Simulation summary

- gas-phase dissociation MoCpH(CO)3⁻ (rearranged) → MoH(CO)3 + Cp⁻: ωB97M-V//ωB97X-D3(BJ) (remark: not checked against measurements; far from the other functionals) ΔE_diss(0 K) 3.39 eV